{"formula": "amorphous SiO2 with 4.1 OH per nm²", "case": "Hf atom (in C8H20HfN2; bonded to 2 N, and to 2 O of the surface) of the adsorbed product of the step O-H* + O-Hf(NEt2)3* → (O)2Hf(NEt2)2* + HNEt2 (earlier: Hf(NEt2)4 binds at O-H and loses NEt2 as HNEt2), coverage 0.69 per nm²", "xc": "PBEsol ΔSCF on r²SCAN+rVV10 geometries", "remark": "not checked against measurements; one small patch, and a learned potential made the glass; the surface is metastable, as it has a lower form; the product may have lower forms; less sure for a transition metal in a compound", "core-level Hf 4f7/2 binding-energy shift (relative to Hf bonded to 4 N in gaseous Hf(NEt2)4) [eV]": 0.93}
{"formula": "amorphous In-Ga-Zn oxide (In:Ga:Zn = 2:2:1)", "case": "O atom (bonded to 1 In and 2 Ga; 3.44 Å from the defect) at interstitial H (charge -1; as a hydroxyl; nearest metals In at 2.6 Å, In at 2.8 Å, In at 2.9 Å, Ga at 3.0 Å and In at 3.1 Å)", "xc": "r2SCAN", "remark": "not checked against measurements; a learned potential made the glass; the structure isn't a minimum in HSE06; metals trap two of the electrons, and in HSE06 such forms are almost never as stable as charge +1; includes a lasting rearrangement of the glass; without the cell's charged background, about 0.2 eV higher per unit of positive charge; with the core hole its sign may differ", "initial-state chemical shift of the O 1s binding energy from its mean in the defect-free film [eV]": 0.19, "initial-state ΔBE(O 1s) vs. the same atom without the defect [eV]": -0.04}
{"formula": "Y-doped wurtzite AlN with Y on 8.33% of cation sites", "case": "(0001) film, -1% biaxial strain, one Al44Y4N48 SQS", "xc": "PBEsol", "remark": "the same calculation in r2SCAN+rVV10 missed its lab check", "kt^2 [%]": 7.7}
{"formula": "ZnO (hexagonal, P63mc) with 6.25% Br occupancy on the O site (2.6×10²¹ cm⁻³)", "case": "periodic charge-neutral doping, pristine r2SCAN lattice constants, SOC not included", "xc": "LAK on r²SCAN geometries", "remark": "not checked against measurements", "band velocity at EF normalised to the undoped value after correction for band folding by the dopant array": 0.99, "unfolded spectral weight at the Fermi level [%]": 84, "Br-derived fraction of the band at the Fermi level EF [%]": 1.9, "projected weight of the undoped band on the atom to be replaced, at the Fermi surface [%]": 3.5}
{"formula": "K adatom on a free-standing 1H-TaS2 monolayer with a V_S2 column vacancy (top and bottom S of the same column missing)", "xc": "r²SCAN+rVV10 on rev-vdW-DF2 geometries", "remark": "this method missed its lab check; noisy, as this method makes the sheet falsely magnetic", "saddle-point energy for permeation relative to the free atom [eV]": 1.09, "energy at the top of the pass-through path measured from the adatom state on the pristine monolayer [eV]": 4.59}
{"formula": "fourth transition state in the aqueous cleavage of the Si-O bond of SiF3-OSi(OH)3 (a cluster model of SiO2) by HF with H3PO4", "case": "3 further explicit waters, etchant at 1 mol/L, its parts already together, associative path; at this point: H transfer", "xc": "ωB97M-V/SMD//B3LYP-D4", "Wiberg bond index of the Si–O bond to the leaving group": 0.36, "intrinsic atomic orbital partial charge on the central silicon atom [e]": 1.99, "net atomic charge of the leaving O from IAO population analysis [e]": -0.83}
{"formula": "am-InGaZnO4", "case": "Ga atom (bonded to 4 O; 3.22 Å from the defect) at an O vacancy holding one H (charge -1; as H on metal; the missing O was bonded to 1 In, 1 Ga and 1 Zn; nearest metals In at 1.9 Å, Ga at 2.1 Å, Zn at 2.1 Å, Ga at 2.8 Å and Ga at 3.2 Å)", "xc": "r2SCAN", "remark": "such values missed their lab check; a learned potential made the glass; it may ionize in a larger cell; metals trap two of the electrons, and in HSE06 such forms are almost never as stable as charge +1", "⁷¹Ga quadrupolar coupling constant C_Q [MHz]": -19.9, "quadrupolar asymmetry": 0.43}
{"formula": "amorphous In-Ga-Zn-O (In:Ga:Zn = 5:1:6)", "case": "In atom (bonded to 6 O at 2.04 to 2.57 Å), defect-free quenched configuration #4", "xc": "r²SCAN with semicore states", "remark": "such values missed their lab check, which had only other elements; a learned potential made the glass", "¹¹⁵In NMR quadrupolar coupling parameter C_Q [MHz]": -390}
{"formula": "single Sb atom on suspended single-layer 1H-MoTe2 with one V_Te in the top face", "xc": "HSE06+rVV10 on r²SCAN+rVV10 geometries", "remark": "not checked against measurements", "ΔE‡ for downward passage through the sheet, relative to the landing site on the upper face [eV]": 5.56, "ΔE‡ for upward passage through the sheet, relative to the landing site on the lower face [eV]": 1.87}
{"formula": "MoOCl4 on H-precovered Mo(321) (10.8 H/nm²)", "case": "lateral cell area: 1.11 nm²", "xc": "rev-vdW-DF2", "remark": "it may split as it lands", "Bader net charge Q_ads [e]": -1.92, "ΔWF on adsorption [eV]": 0.36, "highest adsorbate normal-mode frequency (harmonic approximation) [1/cm]": 580}
{"formula": "amorphous oxide of In and Zn in the atomic ratio 1:1", "case": "O atom (bonded to 3 In and 1 Zn; 3.34 Å from the defect) at an O vacancy (charge 0; the missing O was bonded to 2 In and 3 Zn; nearest metals Zn at 1.7 Å, In at 2.0 Å, Zn at 2.2 Å, Zn at 2.6 Å and In at 2.6 Å)", "xc": "r2SCAN", "remark": "such values missed their lab check; a learned potential made the glass", "C_Q (e²qQ/h) of ¹⁷O [MHz]": 2.73, "quadrupolar asymmetry": 0.22}
{"formula": "gas-phase reaction P(NMe2)3 → P(NMe2)2 + NMe2", "xc": "a collision-limit estimate on PBE0-D3(BJ)", "remark": "not checked against measurements", "log10 of an upper bound on the high-pressure rate constant in s⁻¹ at 200 °C": -9.3, "log10 of an upper bound on the high-pressure rate constant in s⁻¹ at 300 °C": -4.1, "log10 of an upper bound on the high-pressure rate constant in s⁻¹ at 400 °C": -0.4}
{"formula": "Ga-site W with added F close to the a-Al2O3/a-InGaZnO4 interface", "case": "in the amorphous InGaZnO4, 2.4 Å away from interface 1", "xc": "HSE06", "remark": "one site in one model; includes a wider rearrangement of the stack; not checked against measurements", "passivation reaction energy at the midgap Fermi level of amorphous InGaZnO4, chemical potential set by F2 molecules (negative if exothermic) [eV]": -3.11, "reaction energy for passivating the defect with HF and liberating 1/2 H2, Fermi level at the middle of the amorphous InGaZnO4 band gap (exothermic negative) [eV]": -0.20}
{"formula": "LuPd2Si2", "sg": "I4/mmm", "case": "(101) top surface, current along [010], single crystal with fully diffuse surfaces", "xc": "r²SCAN + a Boltzmann size-effect model", "remark": "not checked against measurements; its bulk resistivity comes from a calculation that missed its lab check", "295 K resistivity of a 5 nm-thick film [micro-ohm cm]": 39.4, "295 K resistivity of a 10 nm-thick film [micro-ohm cm]": 30.5, "295 K resistivity of a 20 nm-thick film [micro-ohm cm]": 26.0}
{"formula": "zirconium-doped Pca2_1 HfO2 (25% of cation sites) with the dopants filling neighbouring cation planes perpendicular to the polar c axis successively", "case": "Hf24Zr8O64 simulation cell under stress-free conditions, homogeneous 180° switching with the roles of the ferroelectric and spacer layers reversed", "xc": "PBEsol", "remark": "not checked against measurements; another path to the same state is lower", "barrier height for polarization switching [meV per formula unit]": 92.1}
{"formula": "CF3COOH adsorbed on an amorphous Si2N2O surface terminated with 1.7 NH2, 3.4 OH and 3.4 NH groups per nm²", "case": "molecular adsorption, coverage 0.85 nm⁻²", "xc": "r²SCAN+rVV10", "remark": "one small patch, and a learned potential made the glass; the surface is metastable, as it has a lower form; at best metastable, as a reacted form is lower in r2SCAN+rVV10", "H-bond distance (shortest), adsorbate O-H donor, H···O acceptor [Å]": 1.58, "largest O-H bond length change upon adsorption [Å]": 0.046, "largest C-O bond length change upon adsorption [Å]": -0.036, "largest C-F bond length change upon adsorption [Å]": 0.009}
{"formula": "clean α-Al2O3(0001) surface", "case": "ordered monolayer of the alcohol C10H5F17O (R-OH → RO* + H*, R = 1H,1H,2H,2H-perfluorodecyl, H* on a surface anion), molecular coverage 2.04 nm⁻², 2 per periodic cell", "xc": "r²SCAN+rVV10 on rev-vdW-DF2 geometries", "remark": "this kind of calculation missed its lab check; such changes were mostly too negative; a surface atom has sunk, which raises the work function, and another form may be as low", "Φ_coated − Φ_uncoated (step in E_vac at zero band bending) [eV]": 0.26}
{"formula": "gas-phase reaction cyclo[CH(SiCl3)CHCHCHCH] → cyclo[C(SiCl2)CHCHCHCH] + HCl", "xc": "optB88-vdW//PBE0-D3(BJ)", "remark": "the same calculation in ωB97M-V missed its lab check on main-group barriers; the saddle lies below the separated products", "activation enthalpy at 298 K (one step) [kJ mol⁻¹]": 262.0}
{"formula": "N adatom on clean Ir(111)", "case": "areal density of adsorbates: 0.98 nm⁻²", "xc": "RPBE", "shortest bond length between an N atom of the adsorbate and an Ir atom of the surface [Å]": 1.96}
{"formula": "electron-impact ion-pair formation from gas-phase VO2(OH) yielding VO2⁺ and OH⁻", "xc": "r²SCAN-D4//ωB97X-D3(BJ)", "remark": "not checked against measurements", "thermochemical threshold Eth(0 K) [eV]": 11.67}
{"formula": "an O vacancy with added H near the interface of amorphous HfO2 on amorphous SiO2", "case": "1.2 Å into the amorphous HfO2 from interface 1", "xc": "HSE06", "remark": "one site in one model; a metastable level; the glass itself may hold the carrier; the passivant doesn't stay bonded at the defect; includes a wider rearrangement of the stack; this method missed its lab check", "E(+3/+2) − EV, with EV of amorphous HfO2 [eV]": 4.56}
{"formula": "gaseous Ir(MeCp)(CO)", "case": "name: carbonyl(methylcyclopentadienyl)iridium", "xc": "binary-encounter-Bethe (BEB) theory on Hartree-Fock orbitals with an ωB97M-V threshold", "remark": "not checked against measurements; Hartree-Fock's electronic state may differ from DFT's; a ground state's spin is unsure", "peak electron-impact TICS [Å²]": 21.3, "electron impact energy at maximum σ_ion [eV]": 78}
{"formula": "Sr-doped m-ZrO2 (P21/c), 3.12 cat% Sr, with 1.56% compensating O vacancies", "case": "zero pressure, one Zr31SrO63 SQS", "xc": "PBEsol", "⟨ε^S⟩, static relative permittivity": 20.7, "smallest eigenvalue of the static εr tensor at zero strain change": 17.2, "intermediate principal static dielectric constant at constant strain": 21.8, "highest principal component of the static clamped-strain permittivity": 23.2}
{"formula": "β-Si3N4(0001) with 6.0 NH2 and 6.0 NH per nm²", "case": "gain peak (mostly the symmetric N-H stretch of weakly hydrogen-bonded NH2 bonded to Si) in the infrared difference spectrum (after less before, reacting groups only, field normal to the surface, 20 cm-1 line width) of the step N-H* + SiMe3Cl → N-SiMe2Cl* + CH4, 1.5 nm² cell", "xc": "r²SCAN+rVV10", "remark": "such values missed their lab check in r2SCAN+rVV10; the product may have lower forms", "harm. freq. [1/cm]": 3491}